Simulation summary

[PET-OMat-S (machine-learned potential)] Ir3Ru3Cr2 (Fmmm): B_0 = 257 GPa
[PET-OMat-S (machine-learned potential)] Mo4Ni3 (P6/mmm): B_0 = 238 GPa